We ran HSE06//r²SCAN+rVV10 on the reaction 1/2 O2(g) → O(surface) on clean p(2×2)-reconstructed Ge(100) surface with asymmetric (buckled) dimers after uptake of 6.3 O atoms/nm² (1.28 nm² supercell) (remark: r2SCAN+rVV10 missed its lab check on metals; a rebuilt layer, which a real surface needn't reach) and found that its mean ΔE_rxn from zero up to this coverage is -2.60 eV and its mean reaction energy between 3.1 nm⁻² and this coverage is -2.75 eV.
We ran r²SCAN+rVV10 on the reaction O(surface) + 1/2 S2(g) → S(surface) + 1/2 O2(g) on initially bare anatase TiO2(101), after replacing 7.8 O per nm² by S (1.16 nm² supercell) (remark: not checked against measurements) and found that its mean ΔE_rxn from zero up to this coverage is 2.20 eV.
We ran HSE06//r²SCAN+rVV10 on the reaction H(g) → H(surface) on originally pristine wurtzite-type ZnO(10-10) surface carrying 8.9 H adatoms per nm² (1.34 nm² supercell) (remark: not checked against measurements) and found that its mean ΔE_rxn from zero up to this coverage is -2.58 eV.
When the reaction HF(g) → HF(surface, split or whole) on (111)-oriented bixbyite Y2O3 hydroxylated to 3.1 bridging OH per nm² and then covered with 1.0 adsorbed HF per nm² (1.94 nm² supercell) is calculated with RPBE//r²SCAN+rVV10 (remark: not checked against measurements), the mean ΔE_rxn from zero up to this coverage is -1.71 eV and the mean reaction energy between 0.5 nm⁻² and this coverage is -1.52 eV.
When the reaction HCl(g) → HCl(surface, split or whole) on pristine GaN(10-10) after adsorption of 2.0 HCl/nm² (0.99 nm² supercell) is calculated with RPA@PBEsol//r²SCAN+rVV10 (remark: not checked against measurements), the mean ΔE_rxn from zero up to this coverage is -3.15 eV.
When the reaction O(surface) + Cl2(g) → 2 Cl(surface) + 1/2 O2(g) on pristine rutile SnO2(110) after substitution of 2 Cl for each of 2.3 O/nm² (1.29 nm² supercell) is calculated with rev-vdW-DF2//r²SCAN+rVV10 (remark: not checked against measurements; sensitive to the slab's thickness), the mean ΔE_rxn from zero up to this coverage is -1.26 eV.
When the reaction N(surface) + 3 HF(g) → 3 F(surface) + NH3(g) on β-Si3N4(10-10) (bare starting surface) after loss of 3.0 N/nm² and uptake of 3 F per N lost (1.32 nm² supercell) is calculated with HSE06//r²SCAN+rVV10 (remark: not checked against measurements; a rebuilt layer, which a real surface needn't reach), the mean ΔE_rxn from zero up to this coverage is -6.10 eV and the mean reaction energy between 2.3 nm⁻² and this coverage is -2.82 eV.
When the reaction O(surface) + 2 HCl(g) → 2 Cl(surface) + H2O(g) on initially clean MgO(100) with 0.7 nm⁻² of O replaced, each by 2 Cl (1.41 nm² supercell) is calculated with r²SCAN+rVV10 (remark: not checked against measurements), the mean ΔE_rxn from zero up to this coverage is -0.89 eV.
When the reaction S(g) → S(surface) on Cu(110) + 2.8 S/nm² (adsorbed on the bare surface) (0.72 nm² supercell) is calculated with RPBE//r²SCAN+rVV10 (remark: r2SCAN+rVV10 missed its lab check), the mean ΔE_rxn from zero up to this coverage is -4.31 eV.
We ran r²SCAN+rVV10 on the reaction H(surface) + HF(g) → F(surface) + H2(g) on H-terminated Si(100)-(2×1), one H per dimer atom, after substituting F for 0.8 H per nm² (1.18 nm² supercell) (remark: this method missed its lab check on metals) and found that its mean ΔE_rxn from zero up to this coverage is -1.02 eV.
We ran rev-vdW-DF2//r²SCAN+rVV10 on the reaction F(g) → F(surface) on initially bare InP(110), after adsorbing 5.4 F per nm² (1.47 nm² cell) (remark: r2SCAN+rVV10 missed its lab check on metals; a rebuilt layer, which a real surface needn't reach) and found that its mean ΔE_rxn from zero up to this coverage is -4.46 eV.
We ran HSE06//r²SCAN+rVV10 on the reaction O(surface) + 2 HBr(g) → 2 Br(surface) + H2O(g) on rearranged form of bare monoclinic HfO2(001), after replacing 0.9 O per nm² by 2 Br each (1.05 nm² cell) (remark: not checked against measurements) and found that its mean ΔE_rxn from zero up to this coverage is -2.63 eV.
We ran rev-vdW-DF2//r²SCAN+rVV10 on the reaction N(surface) + 3/2 Br2(g) → 3 Br(surface) + 1/2 N2(g) on initially clean AlN(10-10) with 2.2 nm⁻² of N replaced, each by 3 Br (0.93 nm² supercell) (remark: not checked against measurements) and found that its mean ΔE_rxn from zero up to this coverage is -4.98 eV.
When the reaction H(surface) + 1/2 Cl2(g) → Cl(surface) + 1/2 H2(g) on Si0.5Ge0.5(100)-(2×1), with one H on each dimer atom, after replacing 1.6 H per nm² by Cl (1.23 nm² cell) is calculated with RPBE//r²SCAN+rVV10 (remark: r2SCAN+rVV10 missed its lab check on metals; one random arrangement of the alloy), the mean ΔE_rxn from zero up to this coverage is -1.57 eV.
When the reaction 1/2 Cl2(g) → Cl(surface) on Ag(100) + 0.8 Cl/nm² (adsorbed on the bare surface) (1.33 nm² supercell) is calculated with rev-vdW-DF2//r²SCAN+rVV10 (remark: r2SCAN+rVV10 missed its lab check), the mean ΔE_rxn from zero up to this coverage is -1.78 eV.
When the reaction Cl(g) → Cl(surface) on initially bare Pt(110), after adsorbing 1.1 Cl per nm² (0.87 nm² cell) is calculated with r²SCAN+rVV10 (remark: this method missed its lab check; its electronic state is in doubt; r2SCAN+rVV10's magnetism here may be an artefact), the mean ΔE_rxn from zero up to this coverage is -3.47 eV.
We ran r²SCAN+rVV10 on the reaction O(surface) + F2(g) → 2 F(surface) + 1/2 O2(g) on initially clean, siloxane-terminated α-quartz SiO2(0001) with 0.7 O/nm² replaced by F (2 F per O) (1.44 nm² supercell) (remark: not checked against measurements) and found that its mean ΔE_rxn from zero up to this coverage is -4.96 eV.
When the reaction F(g) → F(surface) on Ru(0001) + 5.3 F/nm² (adsorbed on the bare surface) (0.76 nm² supercell) is calculated with rev-vdW-DF2//r²SCAN+rVV10 (remark: r2SCAN+rVV10 missed its lab check), the mean ΔE_rxn from zero up to this coverage is -4.25 eV.
When the reaction 1/2 N2(g) → N(surface) on Mo(100) + 5.1 N/nm² (adsorbed on the bare surface) (0.79 nm² supercell) is calculated with RPBE//r²SCAN+rVV10 (remark: r2SCAN+rVV10 missed its lab check; r2SCAN+rVV10's magnetism here may be an artefact), the mean ΔE_rxn from zero up to this coverage is -2.14 eV and the mean reaction energy between 2.5 nm⁻² and this coverage is -2.23 eV.
When the reaction NH3(g) → N(surface) + 3/2 H2(g) on Ni(100) + 8.3 N/nm² (adsorbed on the bare surface) (0.96 nm² supercell) is calculated with rev-vdW-DF2//r²SCAN+rVV10 (remark: r2SCAN+rVV10 missed its lab check; its electronic state is in doubt), the mean ΔE_rxn from zero up to this coverage is -0.06 eV.
When the reaction HF(g) → HF(surface, split or whole) on 4H-SiC(0001), with one H on each top Si atom, after adsorbing 6.1 HF per nm² (0.98 nm² supercell) is calculated with RPBE//r²SCAN+rVV10 (remark: r2SCAN+rVV10 missed its lab check on metals; a rebuilt layer, which a real surface needn't reach; on the hexagonally stacked one of this polytype's two terraces), the mean ΔE_rxn from zero up to this coverage is -0.62 eV and the mean reaction energy between 4.1 nm⁻² and this coverage is -0.50 eV.
When the reaction S(surface) + HCl(g) + 1/2 H2(g) → Cl(surface) + H2S(g) on 2D MoS2 (one monolayer thick) after swapping 5.7 S atoms per square nanometre for Cl (1.40 nm² supercell) is calculated with rev-vdW-DF2//r²SCAN+rVV10 (remark: not checked against measurements; a rebuilt layer, which a real surface needn't reach), the mean ΔE_rxn from zero up to this coverage is 1.61 eV and the mean reaction energy between 2.9 nm⁻² and this coverage is 1.49 eV.
When the reaction NH3(g) → N(surface) + 3/2 H2(g) on initially bare Al(111), after adsorbing 14.5 N per nm² (0.83 nm² cell) is calculated with RPBE//r²SCAN+rVV10 (remark: r2SCAN+rVV10 missed its lab check; a rebuilt layer, which a real surface needn't reach), the mean ΔE_rxn from zero up to this coverage is -0.64 eV.
We ran r²SCAN+rVV10 on the reaction Cl(g) → Cl(surface) on initially bare cubic TaN(100), after adsorbing 2.6 Cl per nm² (0.77 nm² cell) (remark: not checked against measurements; the starting surface has a lower form) and found that its mean ΔE_rxn from zero up to this coverage is -4.39 eV.
We ran RPBE//r²SCAN+rVV10 on the reaction HF(g) → F(surface) + 1/2 H2(g) on W(110) + 7.1 F/nm² (adsorbed on the bare surface) (0.85 nm² supercell) (remark: r2SCAN+rVV10 missed its lab check) and found that its mean ΔE_rxn from zero up to this coverage is -0.85 eV.
When the reaction HCl(g) → Cl(surface) + 1/2 H2(g) on initially bare Ir(111), after adsorbing 7.9 Cl per nm² (0.76 nm² cell) is calculated with rev-vdW-DF2//r²SCAN+rVV10 (remark: r2SCAN+rVV10 missed its lab check), the mean ΔE_rxn from zero up to this coverage is -0.76 eV.
We ran HSE06//r²SCAN+rVV10 on the reaction 1/2 Cl2(g) → Cl(surface) on Cl adsorbed on clean GaAs(110), coverage 5.9 nm⁻² (1.35 nm² supercell) (remark: r2SCAN+rVV10 missed its lab check on metals; a rebuilt layer, which a real surface needn't reach) and found that its mean ΔE_rxn from zero up to this coverage is -1.77 eV and its mean reaction energy between 4.4 nm⁻² and this coverage is -1.99 eV.
When the reaction HCl(g) → HCl(surface, split or whole) on surface obtained by adsorbing 10.1 HCl per nm² on the bare (111) face of bixbyite-structured In2O3 (1.78 nm² supercell) is calculated with HSE06//r²SCAN+rVV10 (remark: not checked against measurements; a rebuilt layer, which a real surface needn't reach), the mean ΔE_rxn from zero up to this coverage is -1.15 eV and the mean reaction energy between 6.8 nm⁻² and this coverage is -0.67 eV.
When the reaction O(surface) + Cl2(g) → 2 Cl(surface) + 1/2 O2(g) on Cl-substituted β-Ga2O3(010) (rearranged, initially clean, 5.1 O replaced per nm², 2 Cl per replaced O) (1.37 nm² supercell) is calculated with RPBE//r²SCAN+rVV10 (remark: not checked against measurements; a rebuilt layer, which a real surface needn't reach), the mean ΔE_rxn from zero up to this coverage is -0.58 eV.
When the reaction O(surface) + Br2(g) → 2 Br(surface) + 1/2 O2(g) on Br-substituted α-Al2O3(0001) (initially bare, 0.7 O replaced per nm², 2 Br per replaced O) (1.37 nm² supercell) is calculated with r²SCAN+rVV10 (remark: not checked against measurements), the mean ΔE_rxn from zero up to this coverage is -0.23 eV.
When the reaction HBr(g) → Br(surface) + 1/2 H2(g) on initially bare TiN(100), after adsorbing 11.2 Br per nm² (0.71 nm² cell) is calculated with r²SCAN+rVV10 (remark: not checked against measurements; a rebuilt layer, which a real surface needn't reach), the mean ΔE_rxn from zero up to this coverage is -1.08 eV.
We ran rev-vdW-DF2//r²SCAN+rVV10 on the reaction OH(surface) + 1/2 Cl2(g) → Cl(surface) + 1/2 O2(g) + 1/2 H2(g) on a-InGaZnO4 with surface OH (rearranged structure) after OH → Cl exchange at 6.9 sites/nm² (1.16 nm² supercell) (remark: not checked against measurements; a rebuilt layer, which a real surface needn't reach; one patch of a glass that a learned potential made) and found that its mean ΔE_rxn from zero up to this coverage is 1.20 eV.